1. ordered In₀.₇₅Al₀.₂₅As (Pmm2): r2SCAN maximum zone-centre vibrational frequency of the computational cell 344.1 cm⁻¹
2. Al₄BSb₅ (Imm2): HSE06 (remark: doubtful) CBM effective mass 0.20 m_e
3. Ba₂Se₃ (I4₁md): r2SCAN average volume per atom 32.5 Å³ per atom
4. SrLa₂S₂H₄ (I4/mmm), lattice parameters set to SrAc₂S₂H₄ values: PBEsol computed smallest direct gap 1.635 eV